First-principles data

| compound | symmetry | method | remark | ΔHf [eV atom⁻¹] |
|---|---|---|---|---|
| Ca₂HfO₆Sn | Fm-3m | GGA-PBE | - | -2.66 |
| IrH3 | R-3c | GGA-PBE | - | 0.17 |
| HfNi₂PtSi₄ | Pm | GGA-PBE | doubtful: it includes the strain energy of another functional's geometry | -0.42 |
| ReSSe | P-6m2 | DFT-LDA | doubtful: it includes the strain energy of another functional's geometry | -0.30 |
| C₈Ta₅Zr₃ | R-3m | MACE-MPA-0 (machine-learned potential) | - | -0.78 |
| Sn2SbNbO6 | P4/mmm | DFT-LDA | doubtful: it includes the strain energy of another functional's geometry | -1.72 |
| Zr3NbMo2N6 | Cm | r²SCAN | - | -1.23 |
| S₄SeZn₅ | Cm | PET-OMat-S (machine-learned potential) | - | -0.79 |